Relaxed structures from a DFT study of C on As's site at the Ga core of the Frank partial of vacancy type in GaAs (F-43m)

They can include metastable forms and reference structures, such as a clean host or a free molecule. Learned potentials proposed many of the starting structures, and made any amorphous part.

The defect in the dipole's cell (As307CGa308, net moment 0.8 μB), relaxed in r2SCAN:
616
Lattice="21.3215 -21.2769 -1.8854 20.0624 21.2769 1.9412 0 0 16.0337" pbc="T T T"
Ga 26.284 -11.033 0.031
As 26.286 -8.574 0.038
Ga 28.525 -7.587 0.016
As 33.065 -7.445 0.034
Ga 7.865 -6.64 0.041
As 28.494 -5.175 0.041
Ga 24.01 -4.529 0.047
As 7.915 -4.17 0.03
Ga 30.542 -3.851 0.038
As 35.275 -3.733 0.049
Ga 10.279 -3.615 -0.032
Ga 3.351 -2.957 0.028
Ga 26.367 -1.179 0.009
As 3.493 -0.471 0.04
As 37.699 -0.357 0.046
As 19.101 -18.345 0.087
Ga 21.488 -17.581 0.091
As 21.579 -15.117 0.071
Ga 23.936 -14.335 0.06
Ga 16.938 -14.106 0.075
As 23.966 -11.871 0.052
As 16.997 -11.639 0.07
Ga 19.343 -10.949 0.065
Ga 12.429 -10.406 0.076
As 19.378 -8.498 0.065
As 12.446 -7.949 0.089
Ga 21.7 -7.749 0.055
Ga 14.816 -7.389 0.061
Ga 35.273 -6.258 0.051
As 21.711 -5.305 0.059
As 14.852 -4.957 0.064
Ga 17.2 -4.324 0.073
Ga 37.634 -2.853 0.053
As 24.113 -2.098 0.058
As 17.26 -1.906 0.097
Ga 29.489 -1.681 0.116
Ga 19.579 -1.168 0.082
Ga 12.708 -0.592 0.098
As 26.412 1.19 0.151
Ga 14.967 2.119 0.22
As 12.61 1.74 0.872
Ga 9.471 7.576 1.787
As 7.358 6.189 1.939
As 14.094 7.661 1.925
As 9.529 10.037 1.878
As 16.309 11.026 1.95
Ga 11.682 11.34 1.914
Ga 27.457 -14.285 2.035
As 27.471 -11.781 2.041
Ga 29.682 -10.611 2.017
As 29.752 -8.146 2.034
Ga 25.148 -7.753 2.044
Ga 31.884 -6.774 2.042
As 25.151 -5.3 2.048
Ga 27.391 -4.329 2.045
As 31.877 -4.259 2.042
As 4.504 -3.836 2.03
Ga 6.893 -3.166 2.033
Ga 34.05 -2.928 2.046
As 7.172 -0.651 2.022
As 34.041 -0.307 2.04
Ga 4.81 0.318 2.019
Ga 38.942 0.451 2.048
Ga 31.824 0.977 2.042
As 4.967 2.82 2.009
As 32.147 3.46 2.015
Ga 7.375 3.61 2.017
Ga 34.528 4.023 2.02
As 18.548 4.523 2.049
Ga 27.64 4.941 2.019
Ga 20.841 5.296 2.038
As 34.643 6.511 2.009
As 27.721 7.37 1.994
As 20.852 7.737 1.995
Ga 30.101 7.857 2.003
Ga 23.168 8.47 1.995
Ga 16.343 8.584 1.964
As 30.124 10.318 1.996
As 23.19 10.916 1.979
Ga 25.528 11.603 1.983
Ga 18.616 11.864 1.963
As 25.562 14.052 1.974
As 18.636 14.32 1.953
Ga 20.977 15.1 1.963
As 21.043 17.561 1.956
As 22.676 -18.408 2.1
Ga 17.931 -17.494 2.089
As 25.116 -15.145 2.066
As 18.058 -15.014 2.078
Ga 20.419 -14.277 2.076
As 20.477 -11.812 2.068
As 13.536 -11.351 2.068
Ga 22.812 -11.039 2.058
Ga 15.89 -10.724 2.073
As 22.841 -8.579 2.057
As 15.92 -8.271 2.075
As 8.959 -7.567 2.053
Ga 18.269 -7.621 2.07
Ga 11.309 -6.962 2.063
As 18.302 -5.184 2.077
As 11.326 -4.477 2.07
Ga 20.618 -4.445 2.068
Ga 13.736 -4.112 2.069
As 20.711 -2.012 2.073
As 27.699 -1.883 2.062
As 13.713 -1.717 2.078
Ga 23.018 -1.221 2.081
Ga 16.092 -1.073 2.086
As 23.112 1.196 2.095
As 16.269 1.319 2.096
Ga 18.539 2.092 2.068
As 25.333 4.258 2.071
Ga 13.998 5.266 2.129
Ga 25.519 1.825 2.426
As 11.572 4.75 2.536
As 12.754 1.502 3.389
As 10.849 6.889 3.663
Ga 12.898 8.284 3.908
As 12.89 10.719 3.925
As 15.146 14.251 3.943
As 17.499 17.597 3.946
As 19.963 20.875 3.946
Ga 26.272 -11.032 4.046
As 26.279 -8.571 4.049
As 12.446 -7.94 4.043
Ga 28.505 -7.558 4.028
As 33.07 -7.458 4.044
As 28.487 -5.157 4.042
Ga 30.546 -3.855 4.046
As 35.274 -3.734 4.048
Ga 3.352 -2.961 4.027
Ga 29.524 -1.668 4.001
As 3.498 -0.476 3.999
As 37.697 -0.356 4.05
Ga 1.157 0.395 3.994
Ga 35.341 0.509 4.03
As 30.393 0.567 4.013
Ga 21.881 1.997 4.046
Ga 15.053 2.115 4.032
As 8.556 2.616 4.045
As 35.612 3.042 4.025
Ga 3.746 3.653 3.994
As 28.694 4.056 4.015
As 21.934 4.44 4.04
Ga 31.082 4.432 4.027
Ga 24.25 5.182 4.039
Ga 17.44 5.345 4.049
As 31.185 6.902 4.01
Ga 33.551 7.46 4.015
As 24.276 7.614 3.999
As 17.443 7.779 3.989
Ga 26.611 8.277 3.98
Ga 19.742 8.582 3.999
As 26.642 10.712 3.982
As 19.751 11.031 3.975
Ga 29.017 11.249 3.996
Ga 15.133 11.774 3.953
Ga 22.079 11.789 3.982
As 22.121 14.248 3.971
Ga 24.473 14.967 3.98
Ga 17.466 15.128 3.955
Ga 19.869 18.397 3.955
As 19.102 -18.346 4.097
Ga 21.489 -17.584 4.104
As 21.577 -15.119 4.083
Ga 23.933 -14.339 4.074
Ga 16.938 -14.106 4.078
As 23.959 -11.873 4.064
As 17.001 -11.639 4.073
Ga 19.348 -10.942 4.072
Ga 12.433 -10.397 4.056
As 19.389 -8.489 4.071
Ga 21.714 -7.731 4.062
Ga 14.812 -7.372 4.084
Ga 7.858 -6.637 4.057
Ga 35.274 -6.259 4.057
As 21.742 -5.279 4.066
As 14.84 -4.934 4.096
Ga 24.049 -4.484 4.055
Ga 17.192 -4.323 4.08
As 7.901 -4.163 4.062
Ga 37.633 -2.852 4.061
As 24.199 -2.039 4.062
As 17.254 -1.905 4.072
Ga 19.571 -1.165 4.061
Ga 12.713 -0.784 4.137
Ga 26.365 -0.828 4.07
Ga 8.248 0.113 4.148
C 26.373 1.14 4.116
As 19.574 1.264 4.096
As 15.175 4.509 4.09
Ga 10.269 -3.64 4.177
Ga 11.033 3.095 4.252
Ga 28.232 1.747 4.666
As 10.355 -1.221 4.816
Ga 25.36 1.786 5.758
Ga 9.557 7.333 5.787
As 9.594 9.885 5.834
As 7.346 6.151 5.901
As 13.996 7.528 5.941
Ga 11.682 11.318 5.927
Ga 27.491 -14.307 6.048
As 27.486 -11.798 6.037
Ga 29.711 -10.655 5.958
As 29.763 -8.174 6.004
Ga 31.881 -6.773 6.04
Ga 27.39 -4.328 6.038
As 4.468 -3.851 6.04
Ga 34.058 -2.938 6.048
As 27.72 -1.89 6.028
Ga 22.99 -1.246 6.039
As 34.073 -0.327 6.026
Ga 4.663 0.338 6.029
Ga 31.855 0.887 5.99
As 23.019 1.174 6.021
As 4.951 2.822 5.998
As 32.145 3.411 6.016
Ga 7.375 3.602 6.017
Ga 34.517 4.017 6.024
As 25.358 4.257 5.992
Ga 27.658 5.046 5.987
Ga 20.823 5.283 6.036
As 34.643 6.506 6.02
As 27.708 7.447 5.997
As 20.863 7.728 5.999
Ga 30.1 7.872 6.006
Ga 16.255 8.516 5.983
Ga 23.178 8.468 6.003
As 30.128 10.329 6.002
As 23.192 10.913 5.989
As 16.284 10.979 5.963
Ga 25.534 11.582 5.993
Ga 18.595 11.841 5.975
As 25.562 14.036 5.988
As 18.627 14.304 5.963
Ga 20.97 15.092 5.971
As 21.041 17.555 5.96
As 22.688 -18.407 6.112
Ga 17.926 -17.493 6.096
As 25.134 -15.146 6.074
As 18.053 -15.012 6.085
Ga 20.414 -14.277 6.083
As 20.474 -11.812 6.077
As 13.533 -11.32 6.074
Ga 22.808 -11.038 6.067
Ga 15.894 -10.732 6.077
As 22.838 -8.578 6.066
As 15.923 -8.286 6.076
Ga 25.145 -7.75 6.052
As 8.971 -7.577 6.058
Ga 18.269 -7.626 6.076
Ga 11.357 -7.093 6.075
As 25.149 -5.299 6.059
As 18.296 -5.191 6.079
As 11.411 -4.664 6.084
Ga 20.611 -4.454 6.066
As 31.875 -4.254 6.051
Ga 13.747 -4.009 6.102
Ga 6.835 -3.167 6.063
As 20.677 -2.023 6.07
As 13.861 -1.565 6.145
Ga 16.212 -1.031 6.092
As 6.923 -0.636 6.083
Ga 38.95 0.449 6.055
As 16.07 1.372 6.139
Ga 18.406 2.106 6.084
As 18.518 4.533 6.073
Ga 13.902 5.078 6.077
As 12.112 3.434 6.387
Ga 28.552 1.809 7.161
As 10.386 -1.185 7.345
As 10.704 6.867 7.844
Ga 12.831 8.205 7.939
As 12.873 10.669 7.937
Ga 26.284 -11.033 8.045
As 26.286 -8.574 8.05
Ga 28.525 -7.587 8.02
As 33.064 -7.445 8.049
As 28.495 -5.176 8.031
As 7.915 -4.172 8.047
Ga 10.279 -3.616 7.985
Ga 3.351 -2.958 8.045
Ga 29.496 -1.676 7.96
Ga 8.333 0.208 7.963
Ga 1.155 0.397 8.032
As 30.487 0.515 8.001
Ga 35.328 0.511 8.04
As 26.349 1.169 7.97
As 19.609 1.259 8.045
Ga 21.922 2.008 8.031
As 8.587 2.824 8.045
As 35.607 3.041 8.029
Ga 3.766 3.653 8.003
As 28.723 4.095 7.969
As 21.936 4.441 8.036
Ga 31.105 4.468 8.001
Ga 24.254 5.134 7.983
As 31.202 6.93 8.01
Ga 33.563 7.487 8.019
As 24.282 7.579 7.998
As 17.453 7.778 7.984
Ga 26.613 8.257 8.021
Ga 19.749 8.577 7.992
As 26.638 10.695 8.006
As 19.752 11.026 7.981
Ga 29.009 11.241 8.005
Ga 15.113 11.758 7.958
Ga 22.078 11.784 7.989
As 15.14 14.244 7.951
As 22.112 14.241 7.979
Ga 24.46 14.955 7.985
Ga 17.463 15.125 7.963
As 17.501 17.597 7.954
Ga 19.875 18.398 7.963
As 19.987 20.877 7.954
As 19.099 -18.345 8.102
Ga 21.487 -17.581 8.106
As 21.578 -15.117 8.087
Ga 23.935 -14.335 8.075
Ga 16.939 -14.105 8.09
As 23.966 -11.871 8.066
As 16.997 -11.639 8.085
Ga 19.343 -10.95 8.081
Ga 12.428 -10.407 8.091
As 19.376 -8.5 8.081
As 12.445 -7.95 8.104
Ga 21.698 -7.753 8.071
Ga 14.815 -7.39 8.076
Ga 7.865 -6.643 8.057
Ga 35.271 -6.255 8.066
As 21.706 -5.309 8.073
As 14.85 -4.957 8.079
Ga 24.005 -4.536 8.063
Ga 17.198 -4.325 8.085
Ga 30.542 -3.848 8.058
As 35.271 -3.73 8.06
Ga 37.631 -2.851 8.067
As 24.104 -2.107 8.056
As 17.257 -1.906 8.109
Ga 19.575 -1.17 8.085
Ga 26.361 -1.197 8.058
Ga 12.709 -0.592 8.116
As 3.493 -0.472 8.057
As 37.689 -0.355 8.055
As 15.12 4.524 8.121
Ga 17.399 5.347 8.082
Ga 14.97 2.119 8.239
Ga 10.733 4.359 8.161
As 12.615 1.74 8.895
Ga 9.471 7.575 9.803
As 14.096 7.659 9.944
As 9.529 10.036 9.892
Ga 11.682 11.34 9.93
Ga 29.68 -10.609 10.029
As 29.748 -8.144 10.044
Ga 27.399 -4.375 10.047
As 4.504 -3.838 10.046
Ga 6.893 -3.167 10.049
As 7.171 -0.652 10.04
As 34.044 -0.304 10.044
Ga 4.81 0.318 10.036
Ga 31.84 0.99 10.014
Ga 25.3 1.936 10.032
As 4.967 2.82 10.026
As 32.144 3.472 10.022
Ga 7.376 3.609 10.034
Ga 34.529 4.025 10.031
As 25.308 4.344 10.036
Ga 27.656 4.899 10.007
Ga 20.843 5.292 10.042
As 7.358 6.188 9.955
As 34.645 6.513 10.024
As 27.726 7.341 10.009
As 20.855 7.732 10.008
Ga 30.101 7.856 10.017
Ga 23.175 8.453 10.002
Ga 16.345 8.582 9.982
As 30.122 10.316 10.011
As 23.194 10.903 9.993
As 16.309 11.024 9.968
Ga 25.53 11.596 9.999
Ga 18.617 11.861 9.981
As 25.563 14.046 9.991
As 18.637 14.318 9.971
Ga 20.978 15.097 9.983
As 21.043 17.559 9.974
As 22.675 -18.407 10.116
Ga 17.929 -17.494 10.105
As 25.115 -15.145 10.082
As 18.057 -15.015 10.094
Ga 20.418 -14.28 10.092
Ga 27.456 -14.285 10.051
As 20.475 -11.816 10.084
As 27.47 -11.781 10.057
As 13.543 -11.339 10.085
Ga 22.811 -11.045 10.074
Ga 15.896 -10.719 10.089
As 22.837 -8.587 10.073
As 15.92 -8.268 10.091
Ga 25.145 -7.764 10.059
As 8.959 -7.568 10.069
Ga 18.268 -7.623 10.086
Ga 11.309 -6.963 10.079
Ga 31.882 -6.774 10.056
As 25.144 -5.314 10.063
As 18.294 -5.187 10.092
As 11.327 -4.478 10.086
Ga 20.609 -4.454 10.08
As 31.875 -4.258 10.057
Ga 13.738 -4.112 10.085
Ga 34.049 -2.928 10.059
As 20.693 -2.02 10.083
As 27.727 -1.947 10.058
As 13.715 -1.717 10.096
Ga 23.001 -1.251 10.066
Ga 16.096 -1.072 10.101
Ga 38.937 0.452 10.058
As 22.993 1.174 10.069
As 16.282 1.319 10.11
Ga 18.557 2.089 10.076
As 18.552 4.519 10.062
Ga 14.001 5.264 10.148
As 11.575 4.75 10.555
As 12.765 1.503 11.411
As 10.849 6.889 11.68
Ga 12.898 8.284 11.925
As 12.889 10.719 11.942
Ga 28.506 -7.572 12.046
Ga 3.351 -2.961 12.042
Ga 29.518 -1.687 12.031
As 3.496 -0.476 12.015
Ga 1.154 0.395 12.008
As 30.526 0.499 12.044
Ga 35.346 0.513 12.041
As 35.608 3.045 12.04
Ga 3.745 3.653 12.01
As 28.733 4.105 12.048
Ga 31.119 4.468 12.046
As 31.207 6.93 12.028
Ga 33.57 7.475 12.032
As 24.28 7.608 12.018
As 17.448 7.775 12.006
Ga 26.619 8.263 11.993
Ga 19.748 8.577 12.016
As 26.644 10.701 11.997
As 19.753 11.026 11.992
Ga 29.017 11.247 12.013
Ga 15.132 11.774 11.969
Ga 22.084 11.777 11.999
As 22.123 14.239 11.988
As 15.145 14.252 11.958
Ga 24.473 14.964 11.996
Ga 17.465 15.128 11.971
As 17.498 17.598 11.961
Ga 19.867 18.397 11.971
As 19.959 20.875 11.96
As 19.1 -18.346 12.114
Ga 21.488 -17.585 12.121
As 21.576 -15.121 12.1
Ga 23.932 -14.341 12.091
Ga 16.939 -14.111 12.097
As 23.957 -11.876 12.081
As 16.997 -11.644 12.091
Ga 19.343 -10.952 12.089
Ga 26.271 -11.036 12.063
Ga 12.436 -10.393 12.075
As 26.277 -8.576 12.066
As 19.377 -8.502 12.088
As 12.448 -7.937 12.061
Ga 21.699 -7.756 12.079
As 33.066 -7.455 12.06
Ga 14.814 -7.37 12.102
Ga 7.858 -6.638 12.074
Ga 35.272 -6.259 12.072
As 21.708 -5.312 12.083
As 28.488 -5.175 12.059
As 14.84 -4.932 12.113
Ga 24.008 -4.544 12.071
Ga 17.192 -4.323 12.098
As 7.902 -4.164 12.079
Ga 30.546 -3.868 12.062
As 35.274 -3.734 12.062
Ga 37.633 -2.852 12.076
As 24.1 -2.113 12.078
As 17.255 -1.904 12.09
Ga 19.571 -1.167 12.081
Ga 26.36 -1.226 12.066
As 37.699 -0.355 12.063
As 26.385 1.153 12.084
As 19.581 1.263 12.119
Ga 21.884 2.012 12.084
Ga 15.068 2.114 12.051
As 8.559 2.616 12.062
As 21.927 4.446 12.059
As 15.182 4.508 12.108
Ga 24.236 5.176 12.062
Ga 17.448 5.341 12.068
Ga 10.271 -3.64 12.193
Ga 12.717 -0.784 12.155
Ga 8.248 0.113 12.164
Ga 11.037 3.094 12.27
As 10.357 -1.22 12.832
Ga 28.603 1.819 12.83
Ga 9.555 7.338 13.803
As 7.346 6.152 13.918
As 9.59 9.891 13.85
Ga 11.68 11.32 13.943
Ga 29.71 -10.652 13.979
As 29.761 -8.171 14.029
Ga 4.663 0.339 14.044
Ga 31.926 0.863 14.045
As 4.95 2.822 14.014
As 32.148 3.405 14.04
Ga 7.376 3.603 14.033
Ga 34.518 4.015 14.046
Ga 27.682 5.055 14.035
As 34.644 6.505 14.039
As 13.997 7.529 13.957
As 27.713 7.454 14.021
As 20.867 7.725 14.02
Ga 30.109 7.878 14.027
Ga 16.257 8.515 13.998
Ga 23.185 8.452 14.033
As 30.132 10.334 14.02
As 23.195 10.901 14.01
As 16.284 10.979 13.978
Ga 25.535 11.58 14.007
Ga 18.595 11.84 13.991
As 25.562 14.035 14.002
As 18.626 14.303 13.978
Ga 20.97 15.09 13.985
As 21.041 17.554 13.975
As 22.688 -18.407 14.128
Ga 17.927 -17.494 14.115
As 25.133 -15.146 14.092
As 18.053 -15.013 14.105
Ga 20.413 -14.279 14.102
Ga 27.491 -14.306 14.065
As 20.472 -11.815 14.095
As 27.485 -11.797 14.055
As 13.534 -11.318 14.092
Ga 22.807 -11.042 14.085
Ga 15.896 -10.731 14.095
As 22.835 -8.584 14.084
As 15.923 -8.285 14.094
Ga 25.142 -7.758 14.072
As 8.973 -7.575 14.076
Ga 18.268 -7.627 14.094
Ga 11.358 -7.091 14.093
Ga 31.88 -6.772 14.059
As 25.145 -5.309 14.076
As 18.292 -5.192 14.098
As 11.413 -4.663 14.101
Ga 20.607 -4.457 14.089
Ga 27.398 -4.366 14.069
As 31.875 -4.252 14.069
Ga 13.75 -4.008 14.121
As 4.468 -3.851 14.055
Ga 6.835 -3.167 14.079
Ga 34.067 -2.946 14.069
As 20.67 -2.024 14.095
As 27.747 -1.942 14.06
Ga 22.985 -1.258 14.088
Ga 16.217 -1.031 14.112
As 6.923 -0.636 14.099
As 34.121 -0.338 14.058
Ga 38.948 0.45 14.072
As 22.969 1.168 14.092
Ga 25.252 1.909 14.132
Ga 18.425 2.104 14.119
As 25.354 4.336 14.058
As 18.524 4.532 14.095
Ga 13.905 5.078 14.094
Ga 20.829 5.282 14.07
As 13.864 -1.564 14.164
As 16.084 1.372 14.162
As 12.113 3.436 14.406
Ga 28.595 1.816 15.308
As 10.386 -1.184 15.36
As 10.703 6.872 15.86
Ga 8.333 0.209 15.979
Ga 1.155 0.397 16.049
As 30.531 0.491 16.043
Ga 3.766 3.653 16.02
As 28.734 4.125 16.028
Ga 31.12 4.471 16.031
As 31.209 6.933 16.03
Ga 33.568 7.491 16.037
As 24.283 7.577 16.047
As 17.452 7.779 16
Ga 12.831 8.207 15.954
Ga 26.61 8.27 16.041
Ga 19.749 8.578 16.011
As 12.872 10.671 15.952
As 26.638 10.704 16.022
As 19.752 11.027 15.997
Ga 29.011 11.243 16.024
Ga 15.112 11.759 15.973
Ga 22.078 11.785 16.004
As 15.139 14.245 15.967
As 22.112 14.241 15.994
Ga 24.46 14.956 16
Ga 17.462 15.126 15.978
As 17.5 17.598 15.969
Ga 19.875 18.399 15.978
As 19.986 20.878 15.97
Ga 35.343 0.51 16.078
As 19.62 1.261 16.096
Ga 21.938 2.006 16.128
As 8.586 2.825 16.062
As 35.609 3.04 16.051
As 21.94 4.44 16.072
As 15.12 4.524 16.138
Ga 24.259 5.128 16.081
Ga 17.399 5.348 16.101
Ga 10.731 4.364 16.176
